Relaxed structures from a DFT study of the ligand transfer F* + Zn(C2H5)2 → C2H5* + ZnF(C2H5), which hands C2H5 to a top Hf atom (originally bonded to 6 F) on amorphous HfF4

They can include metastable forms and reference structures, such as a clean host or a free molecule. Learned potentials proposed many of the starting structures, and made any amorphous part.

A slab (C4F84H10Hf21Zn), relaxed in r2SCAN+rVV10 with the first 41 atoms held:
120
Lattice="11.8 0 0 0 11.8 0 0 0 27.5" pbc="T T F"
F 5.717 9.584 6
F 1.492 7.548 6.907
F 9.397 2.659 7.144
F 1.214 11.111 7.293
F 5.964 4.958 7.647
F 2.848 3.16 7.697
F 9.274 11.02 7.718
F 5.382 11.571 7.737
F 3.58 6.214 7.822
F 3.494 8.928 7.803
Hf 5.394 9.531 7.841
F 5.854 7.575 8.051
F 11.416 1.073 8.326
F 5.754 2.096 8.572
F 0.294 3.442 8.555
F 7.288 9.639 8.612
F 8.407 6.707 8.658
Hf 2.073 7.484 8.687
Hf 10.201 2.698 8.822
F 10.072 4.825 8.817
F 11.653 7.276 8.796
F 3.118 0.094 8.944
F 1.584 5.478 9.087
Hf 5.205 5.897 9.073
Hf 1.021 11.507 9.11
F 1.482 9.423 9.271
Hf 2.189 3.504 9.42
Hf 8.826 10.73 9.517
Hf 5.036 0.693 9.615
F 9.318 0.978 9.594
F 9.474 8.8 9.646
Hf 9.971 6.732 9.745
F 4.931 10.3 9.732
F 11.016 10.793 9.744
F 8.427 3.249 9.844
F 3.878 7.447 9.807
F 1.375 1.622 9.867
F 7.02 11.754 9.894
F 3.743 4.77 10.005
F 3.712 2.307 10.123
F 6.196 4.356 10.172
F 6.246 6.862 10.552
F 10.864 2.774 10.871
F 1.645 7.311 10.856
F 10.92 5.342 11.001
F 1.728 11.209 11.126
F 6.024 1.936 11.164
F 11.086 7.79 11.213
F 1.282 3.825 11.299
F 8.706 6.657 11.352
F 7.419 8.94 11.435
F 4.159 0.226 11.479
Hf 7.337 3.416 11.555
F 9.019 11.043 11.602
F 8.406 1.662 12.023
F 11.279 0.4 12.101
F 9.147 4.101 12.194
F 6.878 5.202 12.416
Hf 7.03 7.334 12.434
Hf 11.329 3.979 12.483
F 2.291 9.208 12.48
Hf 0.781 7.757 12.625
F 11.571 9.57 12.817
F 4.65 10.051 12.846
Hf 2.902 11.117 12.787
F 0.594 5.71 12.88
F 5.102 7.031 12.895
F 2.351 1.308 13.047
Hf 9.671 0.483 13.119
F 4.012 4.402 13.317
F 10.497 2.379 13.44
F 6.77 2.961 13.505
F 2.541 6.922 13.46
F 10.767 7.351 13.584
F 1.089 3.356 13.734
F 4.604 1.478 13.792
F 8.325 6.848 13.939
F 6.759 8.83 13.867
F 6.556 11.553 13.915
F 9.48 10.425 14.049
F 1.309 10.996 14.095
F 10.403 4.85 14.184
Hf 3.058 2.833 14.334
F 8.376 1.217 14.615
F 10.974 0.264 14.749
Hf 4.019 6.233 14.708
F 0.916 8.465 14.66
F 3.628 11 14.766
F 4.341 8.388 14.884
Hf 5.478 10.067 14.878
Hf 11.415 10.053 14.904
Hf 6.369 1.656 15.049
F 5.841 5.772 15.019
F 2.744 4.636 15.289
Hf 9.97 6.507 15.314
F 4.839 3.012 15.506
F 10.166 8.542 15.688
F 2.393 1.897 15.823
H 11.092 2.829 15.824
F 5.56 0.1 16.06
F 11.604 6.218 16.216
F 6.371 9.46 16.418
F 3.56 6.666 16.477
F 7.119 2.362 16.607
F 8.666 6.03 16.576
F 0.192 10.345 16.659
C 10.928 3.001 16.892
H 10.103 3.723 16.969
H 9.617 1.249 17.107
H 11.306 0.937 17.512
C 10.512 1.685 17.566
Zn 0.742 3.744 17.67
H 3.206 4.085 17.972
H 10.28 1.83 18.623
C 2.331 4.358 18.574
H 2.321 5.452 18.587
H 2.556 2.718 20.007
C 2.488 3.808 19.998
H 3.391 4.19 20.484
H 1.643 4.079 20.635

A slab (C4F84H10Hf21Zn), relaxed in r2SCAN+rVV10 with the first 41 atoms held:
120
Lattice="11.8 0 0 0 11.8 0 0 0 27.5" pbc="T T F"
F 5.717 9.584 6
F 1.492 7.548 6.907
F 9.397 2.659 7.144
F 1.214 11.111 7.293
F 5.964 4.958 7.647
F 2.848 3.16 7.697
F 9.274 11.02 7.718
F 5.382 11.571 7.737
F 3.58 6.214 7.822
F 3.494 8.928 7.803
Hf 5.394 9.531 7.841
F 5.854 7.575 8.051
F 11.416 1.073 8.326
F 5.754 2.096 8.572
F 0.294 3.442 8.555
F 7.288 9.639 8.612
F 8.407 6.707 8.658
Hf 2.073 7.484 8.687
Hf 10.201 2.698 8.822
F 10.072 4.825 8.817
F 11.653 7.276 8.796
F 3.118 0.094 8.944
F 1.584 5.478 9.087
Hf 5.205 5.897 9.073
Hf 1.021 11.507 9.11
F 1.482 9.423 9.271
Hf 2.189 3.504 9.42
Hf 8.826 10.73 9.517
Hf 5.036 0.693 9.615
F 9.318 0.978 9.594
F 9.474 8.8 9.646
Hf 9.971 6.732 9.745
F 4.931 10.3 9.732
F 11.016 10.793 9.744
F 8.427 3.249 9.844
F 3.878 7.447 9.807
F 1.375 1.622 9.867
F 7.02 11.754 9.894
F 3.743 4.77 10.005
F 3.712 2.307 10.123
F 6.196 4.356 10.172
F 6.26 6.868 10.532
F 10.863 2.773 10.878
F 1.648 7.311 10.859
F 10.919 5.342 11.003
F 1.725 11.21 11.123
F 6.027 1.938 11.165
F 11.09 7.792 11.209
F 1.281 3.824 11.305
F 8.71 6.666 11.353
F 7.428 8.948 11.405
F 4.16 0.226 11.478
Hf 7.338 3.42 11.557
F 9.027 11.055 11.599
F 8.412 1.669 12.024
F 11.292 0.407 12.125
F 9.152 4.103 12.201
F 6.888 5.209 12.409
Hf 7.02 7.351 12.415
Hf 11.327 3.982 12.49
F 2.289 9.211 12.486
Hf 0.779 7.763 12.622
F 5.083 6.998 12.835
F 11.571 9.572 12.814
Hf 2.902 11.125 12.788
F 0.588 5.713 12.883
F 4.643 10.06 12.868
F 2.349 1.319 13.04
Hf 9.672 0.49 13.121
F 4.017 4.411 13.31
F 10.498 2.387 13.465
F 6.78 2.962 13.51
F 2.537 6.921 13.459
F 10.764 7.357 13.577
F 1.089 3.365 13.749
F 4.606 1.504 13.775
F 6.713 8.839 13.816
F 8.315 6.879 13.924
F 6.517 11.552 13.937
F 9.487 10.428 14.032
F 1.296 11.008 14.092
F 10.401 4.853 14.202
Hf 3.055 2.83 14.342
F 8.364 1.202 14.613
Hf 4.04 6.209 14.653
F 0.912 8.47 14.662
F 10.952 0.272 14.779
F 4.383 8.339 14.827
F 3.617 11.051 14.751
Hf 5.459 10.061 14.92
Hf 11.414 10.062 14.9
F 5.875 5.803 14.968
Hf 6.359 1.649 15.051
F 2.77 4.637 15.297
Hf 9.947 6.532 15.304
F 4.848 3.025 15.499
F 10.154 8.56 15.684
F 2.426 1.863 15.817
F 5.551 0.107 16.089
F 11.558 6.231 16.231
F 6.622 9.497 16.298
F 3.604 6.671 16.449
F 8.639 6.003 16.544
F 7.127 2.356 16.602
H 4.115 9.555 16.703
F 0.184 10.347 16.661
H 6.204 5.205 17.463
H 2.752 9.328 17.716
C 3.76 9.746 17.735
H 3.68 10.83 17.847
H 3.799 4.434 17.89
C 5.711 5.361 18.428
H 4.983 3.299 18.533
Zn 5.12 7.2 18.499
C 4.601 4.322 18.624
C 4.662 9.074 18.759
H 5.604 9.627 18.842
H 6.495 5.213 19.178
H 4.137 4.403 19.61
H 4.184 9.159 19.742

A slab (C4F84H10Hf21Zn), relaxed in r2SCAN+rVV10 with the first 41 atoms held:
120
Lattice="11.8 0 0 0 11.8 0 0 0 27.5" pbc="T T F"
F 5.717 9.584 6
F 1.492 7.548 6.907
F 9.397 2.659 7.144
F 1.214 11.111 7.293
F 5.964 4.958 7.647
F 2.848 3.16 7.697
F 9.274 11.02 7.718
F 5.382 11.571 7.737
F 3.58 6.214 7.822
F 3.494 8.928 7.803
Hf 5.394 9.531 7.841
F 5.854 7.575 8.051
F 11.416 1.073 8.326
F 5.754 2.096 8.572
F 0.294 3.442 8.555
F 7.288 9.639 8.612
F 8.407 6.707 8.658
Hf 2.073 7.484 8.687
Hf 10.201 2.698 8.822
F 10.072 4.825 8.817
F 11.653 7.276 8.796
F 3.118 0.094 8.944
F 1.584 5.478 9.087
Hf 5.205 5.897 9.073
Hf 1.021 11.507 9.11
F 1.482 9.423 9.271
Hf 2.189 3.504 9.42
Hf 8.826 10.73 9.517
Hf 5.036 0.693 9.615
F 9.318 0.978 9.594
F 9.474 8.8 9.646
Hf 9.971 6.732 9.745
F 4.931 10.3 9.732
F 11.016 10.793 9.744
F 8.427 3.249 9.844
F 3.878 7.447 9.807
F 1.375 1.622 9.867
F 7.02 11.754 9.894
F 3.743 4.77 10.005
F 3.712 2.307 10.123
F 6.196 4.356 10.172
F 6.255 6.873 10.531
F 10.863 2.773 10.877
F 1.653 7.306 10.864
F 10.923 5.345 11.002
F 1.729 11.211 11.124
F 6.029 1.943 11.166
F 11.096 7.793 11.206
F 1.283 3.82 11.304
F 8.712 6.678 11.352
F 7.425 8.959 11.392
F 4.169 0.215 11.485
Hf 7.34 3.426 11.556
F 9.027 11.057 11.597
F 8.411 1.674 12.022
F 11.293 0.408 12.118
F 9.156 4.109 12.197
F 6.894 5.221 12.401
Hf 7.018 7.365 12.409
Hf 11.329 3.982 12.486
F 2.284 9.208 12.487
Hf 0.781 7.759 12.626
F 5.084 6.995 12.849
F 11.568 9.566 12.814
Hf 2.903 11.119 12.794
F 0.604 5.708 12.879
F 4.629 10.041 12.899
Hf 9.673 0.493 13.115
F 2.35 1.31 13.053
F 4.02 4.416 13.319
F 10.495 2.389 13.461
F 6.793 2.986 13.512
F 2.538 6.932 13.492
F 10.766 7.34 13.569
F 1.086 3.36 13.746
F 4.617 1.558 13.753
F 6.698 8.846 13.804
F 8.311 6.895 13.917
F 6.479 11.569 13.928
F 9.482 10.43 14.026
F 1.301 10.988 14.109
F 10.411 4.85 14.2
Hf 3.049 2.833 14.348
F 8.357 1.19 14.605
Hf 4.054 6.199 14.662
F 0.895 8.466 14.673
F 3.636 11.104 14.749
F 10.957 0.274 14.765
F 4.413 8.329 14.87
Hf 5.47 10.072 14.949
Hf 11.399 10.059 14.898
Hf 6.358 1.672 15.044
F 5.884 5.769 14.971
F 2.757 4.643 15.295
Hf 9.936 6.525 15.295
F 4.829 3.025 15.525
F 10.133 8.553 15.668
F 2.413 1.863 15.818
F 5.567 0.145 16.098
F 6.788 9.597 16.228
F 11.53 6.239 16.255
F 8.616 5.944 16.498
F 3.671 6.618 16.485
F 7.146 2.417 16.569
H 4.105 9.716 16.653
F 0.117 10.36 16.672
H 6.316 5.754 17.724
C 4.276 9.616 17.752
H 2.199 9.007 18.048
H 4.932 10.44 18.043
Zn 5.143 7.905 18.118
H 2.428 10.754 18.103
C 2.884 9.796 18.363
C 6.07 6.301 18.64
H 8.074 7.11 18.953
H 5.355 5.67 19.18
C 7.332 6.508 19.482
H 2.951 9.752 19.453
H 7.814 5.557 19.732
H 7.117 7.017 20.423

A slab (C2F83H5Hf21), relaxed in r2SCAN+rVV10 with the first 41 atoms held:
111
Lattice="11.8 0 0 0 11.8 0 0 0 27.5" pbc="T T F"
F 5.717 9.584 6
F 1.492 7.548 6.907
F 9.397 2.659 7.144
F 1.214 11.111 7.293
F 5.964 4.958 7.647
F 2.848 3.16 7.697
F 9.274 11.02 7.718
F 5.382 11.571 7.737
F 3.58 6.214 7.822
F 3.494 8.928 7.803
Hf 5.394 9.531 7.841
F 5.854 7.575 8.051
F 11.416 1.073 8.326
F 5.754 2.096 8.572
F 0.294 3.442 8.555
F 7.288 9.639 8.612
F 8.407 6.707 8.658
Hf 2.073 7.484 8.687
Hf 10.201 2.698 8.822
F 10.072 4.825 8.817
F 11.653 7.276 8.796
F 3.118 0.094 8.944
F 1.584 5.478 9.087
Hf 5.205 5.897 9.073
Hf 1.021 11.507 9.11
F 1.482 9.423 9.271
Hf 2.189 3.504 9.42
Hf 8.826 10.73 9.517
Hf 5.036 0.693 9.615
F 9.318 0.978 9.594
F 9.474 8.8 9.646
Hf 9.971 6.732 9.745
F 4.931 10.3 9.732
F 11.016 10.793 9.744
F 8.427 3.249 9.844
F 3.878 7.447 9.807
F 1.375 1.622 9.867
F 7.02 11.754 9.894
F 3.743 4.77 10.005
F 3.712 2.307 10.123
F 6.196 4.356 10.172
F 6.267 6.85 10.539
F 10.855 2.78 10.876
F 1.644 7.34 10.86
F 10.9 5.329 10.994
F 1.741 11.213 11.126
F 6.018 1.922 11.169
F 1.287 3.826 11.302
F 8.667 6.633 11.32
F 11.065 7.767 11.267
F 4.175 0.233 11.476
Hf 7.342 3.394 11.537
F 7.401 8.897 11.561
F 9.028 11.035 11.597
F 8.408 1.643 12.021
F 11.294 0.41 12.092
F 9.133 4.085 12.214
F 6.851 5.158 12.381
Hf 11.32 4.003 12.494
Hf 6.978 7.263 12.495
F 2.338 9.223 12.486
Hf 0.802 7.796 12.635
F 4.942 7.146 12.66
F 0.592 5.746 12.831
F 11.624 9.612 12.805
Hf 2.91 11.149 12.783
F 4.665 10.088 12.871
F 2.393 1.379 12.992
Hf 9.691 0.48 13.11
F 4.176 4.435 13.277
F 10.51 2.381 13.451
F 6.782 2.933 13.504
F 2.515 6.912 13.529
F 1.114 3.386 13.739
F 10.877 7.449 13.724
F 4.605 1.44 13.814
F 8.459 6.853 13.846
F 6.697 8.764 13.964
F 9.523 10.423 14.031
F 1.301 11.117 14.038
F 6.573 11.5 13.973
F 10.454 4.868 14.168
Hf 3.082 2.88 14.296
Hf 4.156 6.243 14.516
F 6.133 6.192 14.487
F 8.376 1.211 14.613
F 1.033 8.578 14.667
F 10.949 0.297 14.776
F 3.58 10.96 14.788
F 4.243 8.356 14.868
Hf 5.422 10.039 14.907
Hf 11.467 10.09 14.911
Hf 6.373 1.612 15.031
F 2.791 4.724 15.163
F 4.908 3.081 15.431
Hf 9.939 6.575 15.368
F 2.493 1.933 15.792
F 10.304 8.633 15.775
H 8.875 4.728 15.906
F 5.518 0.09 16.065
H 7.209 4.928 16.326
F 4.296 6.31 16.392
F 11.386 6.083 16.471
F 6.164 9.41 16.52
F 7.101 2.291 16.623
H 7.469 7.271 16.6
F 0.308 10.493 16.625
C 8.197 5.208 16.683
C 8.37 6.713 16.841
H 8.444 4.631 17.572
H 8.725 6.994 17.832

A slab (C4F84H10Hf21Zn), relaxed in r2SCAN+rVV10 with the first 41 atoms held:
120
Lattice="11.8 0 0 0 11.8 0 0 0 27.5" pbc="T T F"
F 5.717 9.584 6
F 1.492 7.548 6.907
F 9.397 2.659 7.144
F 1.214 11.111 7.293
F 5.964 4.958 7.647
F 2.848 3.16 7.697
F 9.274 11.02 7.718
F 5.382 11.571 7.737
F 3.58 6.214 7.822
F 3.494 8.928 7.803
Hf 5.394 9.531 7.841
F 5.854 7.575 8.051
F 11.416 1.073 8.326
F 5.754 2.096 8.572
F 0.294 3.442 8.555
F 7.288 9.639 8.612
F 8.407 6.707 8.658
Hf 2.073 7.484 8.687
Hf 10.201 2.698 8.822
F 10.072 4.825 8.817
F 11.653 7.276 8.796
F 3.118 0.094 8.944
F 1.584 5.478 9.087
Hf 5.205 5.897 9.073
Hf 1.021 11.507 9.11
F 1.482 9.423 9.271
Hf 2.189 3.504 9.42
Hf 8.826 10.73 9.517
Hf 5.036 0.693 9.615
F 9.318 0.978 9.594
F 9.474 8.8 9.646
Hf 9.971 6.732 9.745
F 4.931 10.3 9.732
F 11.016 10.793 9.744
F 8.427 3.249 9.844
F 3.878 7.447 9.807
F 1.375 1.622 9.867
F 7.02 11.754 9.894
F 3.743 4.77 10.005
F 3.712 2.307 10.123
F 6.196 4.356 10.172
F 6.225 6.868 10.564
F 10.837 2.78 10.882
F 1.635 7.347 10.864
F 10.886 5.329 10.997
F 1.761 11.193 11.119
F 6.017 1.925 11.158
F 1.268 3.815 11.296
F 8.664 6.623 11.313
F 11.055 7.75 11.279
F 4.197 0.207 11.469
Hf 7.332 3.403 11.549
F 7.418 8.934 11.494
F 9.033 11.047 11.592
F 8.399 1.652 12.02
F 11.303 0.418 12.097
F 9.118 4.095 12.222
F 6.842 5.163 12.425
Hf 7.023 7.3 12.438
Hf 11.304 4.005 12.499
F 2.335 9.209 12.492
Hf 0.803 7.766 12.66
F 0.615 5.719 12.822
F 11.608 9.577 12.82
Hf 2.938 11.123 12.779
F 2.358 1.359 12.907
F 5.1 6.965 12.925
F 4.684 10.037 12.86
Hf 9.695 0.492 13.105
F 4.002 4.35 13.289
F 10.474 2.397 13.464
F 6.706 2.884 13.486
F 2.538 6.884 13.519
F 1.067 3.35 13.747
F 10.846 7.367 13.726
F 4.536 1.281 13.801
F 8.366 6.755 13.85
F 6.742 8.728 13.945
F 9.535 10.449 14.02
F 1.307 11.135 14.002
F 6.566 11.44 13.967
F 10.454 4.918 14.157
Hf 3.019 2.783 14.278
F 8.335 1.19 14.592
Hf 4.043 6.14 14.712
F 1.032 8.57 14.656
F 10.95 0.325 14.779
F 3.556 10.824 14.791
F 4.316 8.272 14.909
Hf 5.427 9.96 14.923
Hf 11.496 10.121 14.909
Hf 6.316 1.521 14.981
F 5.867 5.629 15.019
F 2.755 4.56 15.29
F 4.844 2.935 15.405
Hf 9.876 6.598 15.399
F 2.407 1.789 15.745
H 8.553 4.761 15.736
F 10.333 8.681 15.723
F 5.47 0.022 16.048
H 9.57 2.497 16.201
H 10.937 3.607 16.271
F 11.47 6.334 16.381
F 3.694 6.498 16.527
F 8.417 7.217 16.457
F 6.221 9.391 16.523
F 7.025 2.18 16.617
F 0.365 10.523 16.612
C 9.975 3.361 16.725
C 8.988 4.521 16.727
H 9.359 5.389 17.285
H 10.179 3.045 17.75
Zn 7.268 4.338 17.696
H 4.439 2.852 17.87
H 5.071 5.227 18.427
C 4.859 3.108 18.844
C 5.685 4.396 18.787
H 5.45 2.251 19.174
H 4.017 3.206 19.536
H 6.006 4.68 19.795

A slab (C4F84H10Hf21Zn), relaxed in r2SCAN+rVV10 with the first 41 atoms held:
120
Lattice="11.8 0 0 0 11.8 0 0 0 27.5" pbc="T T F"
F 5.717 9.584 6
F 1.492 7.548 6.907
F 9.397 2.659 7.144
F 1.214 11.111 7.293
F 5.964 4.958 7.647
F 2.848 3.16 7.697
F 9.274 11.02 7.718
F 5.382 11.571 7.737
F 3.58 6.214 7.822
F 3.494 8.928 7.803
Hf 5.394 9.531 7.841
F 5.854 7.575 8.051
F 11.416 1.073 8.326
F 5.754 2.096 8.572
F 0.294 3.442 8.555
F 7.288 9.639 8.612
F 8.407 6.707 8.658
Hf 2.073 7.484 8.687
Hf 10.201 2.698 8.822
F 10.072 4.825 8.817
F 11.653 7.276 8.796
F 3.118 0.094 8.944
F 1.584 5.478 9.087
Hf 5.205 5.897 9.073
Hf 1.021 11.507 9.11
F 1.482 9.423 9.271
Hf 2.189 3.504 9.42
Hf 8.826 10.73 9.517
Hf 5.036 0.693 9.615
F 9.318 0.978 9.594
F 9.474 8.8 9.646
Hf 9.971 6.732 9.745
F 4.931 10.3 9.732
F 11.016 10.793 9.744
F 8.427 3.249 9.844
F 3.878 7.447 9.807
F 1.375 1.622 9.867
F 7.02 11.754 9.894
F 3.743 4.77 10.005
F 3.712 2.307 10.123
F 6.196 4.356 10.172
F 6.258 6.867 10.522
F 10.851 2.776 10.876
F 1.624 7.392 10.869
F 10.886 5.31 10.988
F 1.724 11.219 11.124
F 6.026 1.927 11.171
F 1.31 3.762 11.311
F 8.63 6.602 11.273
F 11.02 7.72 11.34
F 4.157 0.245 11.486
Hf 7.354 3.401 11.545
F 7.398 8.927 11.492
F 9.039 11.056 11.589
F 8.418 1.653 12.038
F 11.312 0.392 12.098
F 9.139 4.077 12.242
F 6.856 5.175 12.372
Hf 6.988 7.295 12.44
Hf 11.354 4.01 12.49
F 2.315 9.237 12.51
F 4.919 7.148 12.628
F 0.707 5.719 12.706
Hf 0.792 7.777 12.688
Hf 2.862 11.172 12.784
F 11.548 9.554 12.87
F 4.649 10.104 12.869
F 2.421 1.418 13.042
Hf 9.712 0.493 13.115
F 4.215 4.479 13.289
F 10.58 2.382 13.459
F 6.779 2.937 13.508
F 2.523 6.917 13.618
F 8.552 7.035 13.7
F 1.201 3.466 13.789
F 4.615 1.448 13.894
F 11.033 7.278 13.898
F 6.691 8.834 13.891
F 6.576 11.545 13.934
F 9.474 10.47 14.023
F 1.264 11.154 14.003
F 10.566 4.924 14.117
Hf 3.129 2.923 14.342
F 6.235 6.331 14.399
Hf 4.235 6.282 14.477
F 8.393 1.253 14.635
F 1.073 8.651 14.697
F 10.931 0.294 14.805
F 4.245 8.374 14.847
Hf 5.415 10.077 14.835
F 3.563 10.959 14.785
Hf 11.431 10.076 14.962
Hf 6.411 1.626 15.06
F 2.946 4.795 15.257
Hf 9.707 6.471 15.399
F 4.989 3.127 15.451
H 9.085 3.733 15.678
H 7.605 4.699 15.692
F 10.226 8.726 15.776
F 2.546 2.021 15.864
F 5.56 0.001 16.045
C 8.635 4.646 16.08
F 8.125 7.351 16.343
F 4.672 6.374 16.359
F 6.114 9.255 16.465
F 11.109 6.293 16.65
F 0.35 10.527 16.638
F 7.008 2.042 16.784
Zn 6.581 7.408 17.503
C 8.621 4.58 17.613
H 7.975 3.787 17.995
H 9.626 4.407 18.002
H 8.274 5.514 18.073
H 4.797 7.022 19.144
C 5.852 7.269 19.282
H 5.89 8.28 19.698
H 6.461 5.25 19.84
C 6.532 6.271 20.216
H 7.592 6.493 20.352
H 6.066 6.288 21.205
